Calculated properties

[DFT-PBEsol] amorphous SiO2 with 4.1 OH per nm², band of the Hf-N stretch of N bonded to two C and Hf (mixed with the rock of CH3 bonded to C; the higher in wavenumber of 2 such; one mode per cell) at the reacting site before the step O-H* + (O)2Hf(NEtMe)2* → (O)3Hf(NEtMe)* + HNEtMe (earlier: Hf(NEtMe)4 binds at O-H and loses NEtMe as HNEtMe, then the grafted group loses NEtMe as HNEtMe to another O-H), 1.5 nm² cell (remark: not checked against measurements; one small patch, and a learned potential made the glass; rough, from few k-points): IIR per cell (in-plane, x + y) = 130 km/mol